Within r2SCAN, a nitrogen substitutional on oxygen neighboring an oxygen vacancy in wurtzite zinc oxide (charge -1, Cs symmetry) is found to have an average distance between the defect N atom and 4 neighboring Zn atoms of 1.918 angstrom and a net spin magnetic moment of 0 μ_B.